{"compound": "gas-phase reaction Mg(OH)2 → Mg(OH) + OH", "method": "a collision-limit estimate on r2SCAN-D4//PBE0-D3(BJ)", "remark": "not checked against measurements", "log10 k_∞ (s⁻¹), upper bound, 200 °C": -30.7, "log10 k_∞ (s⁻¹), upper bound, 300 °C": -22.4, "log10 k_∞ (s⁻¹), upper bound, 400 °C": -16.6}
{"compound": "gas-phase reaction ZnMe(acac) → ZnMe + acac", "system": "acac: acetylacetonato", "method": "a collision-limit estimate on ωB97M(2)//PBE0-D3(BJ)", "remark": "not checked against measurements", "log10 k_∞ (s⁻¹), upper bound, 200 °C": -26.8, "log10 k_∞ (s⁻¹), upper bound, 300 °C": -18.7, "log10 k_∞ (s⁻¹), upper bound, 400 °C": -13.1}
{"compound": "gas-phase reaction Re(CF3)(CO)5 → Re(CF3)(CO)4 + CO", "method": "a collision-limit estimate on CCSD(T)//PBE0-D3(BJ)", "remark": "not checked against measurements", "log10 k_∞ (s⁻¹), upper bound, 200 °C": -1.0, "log10 k_∞ (s⁻¹), upper bound, 300 °C": 2.3, "log10 k_∞ (s⁻¹), upper bound, 400 °C": 4.5}
{"compound": "the gas-phase reaction SbMe2Cl → SbMe2 + Cl", "method": "a collision-limit estimate on PBE0-D3(BJ)", "remark": "not checked against measurements", "log10 k_∞ (s⁻¹), upper bound, 200 °C": -21.8, "log10 k_∞ (s⁻¹), upper bound, 300 °C": -15.1, "log10 k_∞ (s⁻¹), upper bound, 400 °C": -10.5}
{"compound": "gas-phase reaction SiCl3(dmae) → SiCl3 + dmae", "system": "dmae: 2-dimethylaminoethoxo", "method": "a collision-limit estimate on CCSD(T)//PBE0-D3(BJ)", "remark": "not checked against measurements", "log10 k_∞ (s⁻¹), upper bound, 200 °C": -35.2, "log10 k_∞ (s⁻¹), upper bound, 300 °C": -25.4, "log10 k_∞ (s⁻¹), upper bound, 400 °C": -18.6}
{"compound": "gas-phase reaction Si(OMe)3(hfac) → Si(OMe)3 + hfac", "system": "hfac: hexafluoroacetylacetonato", "method": "a collision-limit estimate on r2SCAN-D4//PBE0-D3(BJ)", "remark": "not checked against measurements", "log10 k_∞ (s⁻¹), upper bound, 200 °C": -26.9, "log10 k_∞ (s⁻¹), upper bound, 300 °C": -18.5, "log10 k_∞ (s⁻¹), upper bound, 400 °C": -12.6}
{"compound": "the gas-phase reaction SiCl2(OH2) → SiCl2 + H2O", "method": "a collision-limit estimate on ωB97M-V//PBE0-D3(BJ)", "remark": "not checked against measurements", "log10 k_∞ (s⁻¹), upper bound, 200 °C": 11.6, "log10 k_∞ (s⁻¹), upper bound, 300 °C": 12.4, "log10 k_∞ (s⁻¹), upper bound, 400 °C": 13.0}
{"compound": "gas-phase reaction Ir(allyl)(CO)3 → Ir(CO)3 + allyl", "method": "a collision-limit estimate on r2SCAN-D4//PBE0-D3(BJ)", "remark": "not checked against measurements", "log10 k_∞ (s⁻¹), upper bound, 200 °C": -6.9, "log10 k_∞ (s⁻¹), upper bound, 300 °C": -2.2, "log10 k_∞ (s⁻¹), upper bound, 400 °C": 1.1}
{"compound": "gas-phase reaction Ag(hfac)(thf) → Ag(hfac) + THF", "system": "hfac: hexafluoroacetylacetonato, thf: tetrahydrofuran", "method": "a collision-limit estimate on ωB97M(2)//PBE0-D3(BJ)", "remark": "not checked against measurements", "log10 k_∞ (s⁻¹), upper bound, 200 °C": 9.4, "log10 k_∞ (s⁻¹), upper bound, 300 °C": 11.1, "log10 k_∞ (s⁻¹), upper bound, 400 °C": 12.2}
{"compound": "gas-phase reaction [Rh(CO)4]2 → 2 Rh(CO)4", "method": "a collision-limit estimate on PBE0-D3(BJ)", "remark": "not checked against measurements; the dimer is a loose pair", "log10 k_∞ (s⁻¹), upper bound, 200 °C": 2.6, "log10 k_∞ (s⁻¹), upper bound, 300 °C": 5.7, "log10 k_∞ (s⁻¹), upper bound, 400 °C": 7.9}
{"compound": "gas-phase reaction ZnMe(NEtMe) → Zn(NEtMe) + Me", "method": "a collision-limit estimate on PBE0-D3(BJ)", "remark": "not checked against measurements", "log10 k_∞ (s⁻¹), upper bound, 200 °C": -15.9, "log10 k_∞ (s⁻¹), upper bound, 300 °C": -9.9, "log10 k_∞ (s⁻¹), upper bound, 400 °C": -5.7}
{"compound": "gas-phase reaction In(allyl)Me2 → InMe2 + allyl", "method": "a collision-limit estimate on r2SCAN-D4//PBE0-D3(BJ)", "remark": "not checked against measurements", "log10 k_∞ (s⁻¹), upper bound, 200 °C": -1.1, "log10 k_∞ (s⁻¹), upper bound, 300 °C": 2.4, "log10 k_∞ (s⁻¹), upper bound, 400 °C": 4.8}